Calculated properties

* InCu<sub>2</sub>Y<sub>2</sub> (space group No. 71), cell parameters taken from Y<sub>2</sub>Ir<sub>2</sub>In: DFT-PBEsol EPC constant λ 0.439, electron mean free path at 300 K 4.137 nm
* HfZnCu<sub>2</sub>Se<sub>4</sub> (space group No. 82): r2SCAN+SOC conduction-band effective mass 0.55 m_e
* chalcopyrite CuBSe<sub>2</sub>, -1.5% uniaxial strain parallel to [001]: PET-OMAD-S+D3(BJ) (machine-learned potential) orientation-averaged phonon thermal conductivity at 300 K 8.755 W/(m·K), κ<sub>L</sub> (⊥ c, 300 K) 8.600 W/(m·K), c-axis phonon thermal conductivity κ<sub>ph</sub> at T = 300 K 9.067 W/(m·K), mean κ<sub>lat</sub> of the monoisotopic crystal at T = 300 K 9.193 W/(m·K)
* CsBeP (space group P63/mmc): DFT-PBEsol ΔE<sub>f</sub> -0.35 eV atom⁻¹